Simulation summary

* CH3-terminated amorphous SiO2 (4.1 Si-CH3 nm⁻²), F atom (bonded to Hf; F-Hf 1.94 Å; one of 2 alike) of intact adsorbed HfF4, coverage 0.69 per nm²: PBEsol ΔSCF on r2SCAN+rVV10 geometries (remark: its lab check passed, but had no case like this; one small patch, and a learned potential made the glass) BE(F 1s) relative to E_vac of the surface prior to adsorption (single-line experimental calibration) 689.28 eV
* isolated neutral S–Sc diatomic system, lowest electronic state found, relative to the separate atoms: scalar-relativistic MP2 (remark: not checked against measurements) interaction energy ΔE_int at 0.45 Å 1017.6 eV, interaction energy ΔE_int at 0.5 Å 765.1 eV, interaction energy ΔE_int at 0.6 Å 463.6 eV, interaction energy ΔE_int at 0.7 Å 300.8 eV, interaction energy ΔE_int at 0.8 Å 192.7 eV, interaction energy ΔE_int at 0.9 Å 120.0 eV
* transfer of the CH3C(O)CHC(CH2)O ligand from adsorbed Ru(CH3C(O)CHC(CH2)O) to the Ru(10-15) surface, giving Ru* and CH3C(O)CHC(CH2)O*: optB88-vdW//rev-vdW-DF2 (remark: this method puts whole depositions too far uphill) ΔE of reaction with adsorbates at infinite separation 0.28 eV
* the aqueous cleavage of the Si-N bond of Si(NH2)3-NHBH2 (a cluster model of SiBN) by HF, 3 further explicit waters, etchant at 1 mol/L, associative path: ωB97M-V/C-PCM//B3LYP-D4 (remark: this method missed its lab check) complexation free energy at 25 °C (reactant complex minus separated reactants) 14.5 kJ/mol, G_rel of the 1st TS (forming Si–F bond, 25 °C, zero at separated reactants) 17.1 kJ/mol, ΔG of the first intermediate (adduct) vs. separated reactants at 25 °C -35.2 kJ/mol, Gibbs free energy change from the free reactants to the second transition state (formation of the Si–O bond and 2 hydrogen transfers) at 25 °C 38.0 kJ/mol, G_rel of intermediate 2 (adduct, 25 °C, reference: reactants at infinite separation) -48.1 kJ/mol, free energy of TS3 with respect to the isolated reactants at 25 °C for Si–N bond cleavage with 2 hydrogen transfers 44.4 kJ/mol
* gas-phase reaction GeH3(iPr) → GeH4 + propene: transition-state theory on r2SCAN-D4//ωB97M-V (remark: not checked against measurements) log10(k∞/s⁻¹) at 200 °C -28.4, log10(k∞/s⁻¹) at 300 °C -21.1, log10(k∞/s⁻¹) at 400 °C -15.9
* fragmentation of adsorbed Nb(CH3)Cl into NbCl and CH3 adspecies on Si-terminated NbSi2(10-12): harmonic transition-state theory on r2SCAN+rVV10//rev-vdW-DF2 (remark: the same calculation in rev-vdW-DF2 missed its lab check on barriers) base-10 logarithm of the forward reaction rate constant in s⁻¹ at 200 °C 6.0, base-10 logarithm of the forward reaction rate constant in s⁻¹ at 300 °C 7.3, base-10 logarithm of the forward reaction rate constant in s⁻¹ at 400 °C 8.2, log₁₀(k_−1/s⁻¹), reverse step, per site with θ = 1 for each reacting adsorbate, T = 300 °C 1.6
* single Y atom on freestanding pristine monolayer GaS: r2SCAN+rVV10 (remark: this method missed its lab check) ΔETS for atom permeation, referenced to the gas-phase atom -1.16 eV, energy relative to bulk Y at the transition state for passing through 3.18 eV
* oxygen vacancy (V_O) close to the interface between amorphous HfO2 and amorphous In2O3, 1.0 Å into the amorphous HfO2 from interface 1, total charge 0, reaction: the O vacancy + H2 → 2 H on its cations: r2SCAN+rVV10 (remark: one path at one site in one model; an end point may not be fully relaxed; may include a change elsewhere in the stack; more than one step, with one saddle converged; the path dips below its end; not checked against measurements) reverse reaction barrier 1.28 eV
* (111) surface of copper, initially bare, with 9.1 fluorine atoms added per square nanometer, recoil ejection of CuF from the surface, kick along the outward normal to the group CuF as a whole with ligands that it shared with its neighbours, which has 9 Cu-Cu, 1 Cu-F and 2 F-Cu bonds to the surface and whose Cu lies 1.33 Å below the highest atom, 0.66 nm² cell at 0 K: DFT-r2SCAN mean partial charge from Bader analysis on the copper attached to it before momentum transfer 0.20 e, mean partial charge from Bader analysis on the fluorine attached to it before momentum transfer -0.67 e
* clean (110) surface of tungsten, reaction HfI4 → HfI3* + I* at a full inhibitor layer of butanethiol (bound by BuSH → C4H9* + S* + ½ H2; 2.7 per nm²), 1.48 nm² cell, gas at 10 Pa: transition-state theory on optB88-vdW//r2SCAN+rVV10 (remark: not checked against measurements; from a constrained structure, not a true saddle; the inhibitors move aside, over an unknown barrier; the top may be a constrained point on the way into the layer; with estimated vibrations) Arrhenius activation energy Ea with the adsorbed state as initial state, T = 250 °C 0.77 eV, log10(k/s⁻¹) from the adsorbed state at 250 °C 4.8, log10 of the reverse rate constant in s⁻¹ at 250 °C 1.5, log10 of the one-way (forward) rate per site in s⁻¹ at 250 °C, with no reverse reaction -0.9
* uncharged aqueous species [MoO2(C4H4O5)(H2O)2], distorted octahedral, singlet, ligand bound by 1 alcohol O and 1 carboxyl O, protonated at carboxyl O; ligand, in any protonation state: L-malate: B3LYP-D4/C-PCM with no outer waters bond length from Mo to the ligand's alcohol O 1.896 Å, bond distance between the molybdenum centre and the carboxyl O donor atom 2.152 Å, shortest bond length from Mo to oxo 1.702 Å, longest bond length from Mo to oxo 1.708 Å, r_min(Mo–O_water) 2.157 Å, Mo–H2O bond length (max) 2.330 Å
* Be-doped rutile TiO2 with 1 Be replacing Ti and 2 interstitial H per 8 formula units, lowest arrangement found, stress-free, space group P1, the ideal rutile cell's axes a ≤ b: DFT-PBEsol (remark: not checked against measurements; the rutile cell is partly reconstructed; undoped rutile TiO2 comes out much too soft; includes local shifts around the defects) mean Ti polar displacement along the a axis 0.008 Å, average polar displacement of Ti along b 0.045 Å, site-averaged Ti polar displacement δc 0.063 Å